DFT results

Within PBEsol, the polar Pca2₁ phase of HfO2 with 6.25 cat.% Gd and compensating vacancies on 1.56% of O sites ((001) film at +2% biaxial strain, one quasi-random Hf30Gd2O63 cell, single domain, axis 1 the long one and 3 along the polarization as counted from fluorite) (remark: not checked against measurements) is found to have an elastic stiffness coefficient c44 (Voigt notation) of 80 GPa, an elastic stiffness coefficient c55 (Voigt notation) of 60 GPa and an elastic stiffness coefficient c66 (Voigt notation) of 96 GPa.

the polar Pca2₁ phase of HfO2 with 3.12 cat.% Sc and 3.12 cat.% Ta (stress-free, one quasi-random Hf30ScTaO64 cell, single domain, axis 1 the long one and 3 along the polarization as counted from fluorite) was studied in LDA (remark: not checked against measurements), where its elastic stiffness coefficient c44 (Voigt notation) equals 96 GPa, its elastic stiffness coefficient c55 (Voigt notation) equals 101 GPa and its elastic stiffness coefficient c66 (Voigt notation) equals 144 GPa.

o-HfO2 (Pca2₁, polar) ((111) film at +1% biaxial strain, single domain, axis 1 the long one and 3 along the polarization as counted from fluorite) was studied in r2SCAN (remark: not checked against measurements), where its elastic stiffness coefficient c44 (Voigt notation) equals 94 GPa, its elastic stiffness coefficient c55 (Voigt notation) equals 85 GPa and its elastic stiffness coefficient c66 (Voigt notation) equals 129 GPa.

polar orthorhombic ZrO2 containing Ge on 3.12% of cation sites and uncompensated V_O on 1.56% of O sites (stress-free, one quasi-random Zr31GeO63 cell, single domain, axis 1 the long one and 3 along the polarization as counted from fluorite) was studied in r2SCAN+rVV10 (remark: not checked against measurements), where its elastic stiffness coefficient c44 (Voigt notation) equals 84 GPa, its elastic stiffness coefficient c55 (Voigt notation) equals 82 GPa and its elastic stiffness coefficient c66 (Voigt notation) equals 114 GPa.

Pca2_1 Hf0.5Zr0.5O2:(La,Ga) with 6.25% La and 6.25% Ga on the cation sublattice and 3.12% charge-compensating V_O on the O sublattice (stress-free, one quasi-random Hf14Zr14La2Ga2O62 cell, single domain, axis 1 the long one and 3 along the polarization as counted from fluorite) was studied in LDA (remark: not checked against measurements), where its elastic stiffness coefficient c44 (Voigt notation) equals 80 GPa, its elastic stiffness coefficient c55 (Voigt notation) equals 76 GPa and its elastic stiffness coefficient c66 (Voigt notation) equals 104 GPa.

the polar Pca2₁ phase of HfO2 with 12.5 cat.% La and 12.5 cat.% Ta (stress-free, one quasi-random Hf24La4Ta4O64 cell, single domain, axis 1 the long one and 3 along the polarization as counted from fluorite) was studied in LDA (remark: not checked against measurements), where its elastic stiffness coefficient c44 (Voigt notation) equals 86 GPa, its elastic stiffness coefficient c55 (Voigt notation) equals 80 GPa and its elastic stiffness coefficient c66 (Voigt notation) equals 120 GPa.

polar orthorhombic (Pca21) HfO2 with Y on 6.25% of the cation sites and compensating vacancies on 1.56% of the O sites ((001) film at +2% biaxial strain, one quasi-random Hf30Y2O63 cell, single domain, axis 1 the long one and 3 along the polarization as counted from fluorite) was studied in r2SCAN+rVV10 (remark: not checked against measurements), where its elastic stiffness coefficient c44 (Voigt notation) equals 86 GPa, its elastic stiffness coefficient c55 (Voigt notation) equals 67 GPa and its elastic stiffness coefficient c66 (Voigt notation) equals 104 GPa.

Within PBEsol, polar orthorhombic (Pca21) Hf0.5Zr0.5O2 with Ce on 12.5% of the cation sites ((001) film at -2% biaxial strain, one quasi-random Hf14Zr14Ce4O64 cell, single domain, axis 1 the long one and 3 along the polarization as counted from fluorite) (remark: not checked against measurements) is found to have an elastic stiffness coefficient c44 (Voigt notation) of 83 GPa, an elastic stiffness coefficient c55 (Voigt notation) of 86 GPa and an elastic stiffness coefficient c66 (Voigt notation) of 127 GPa.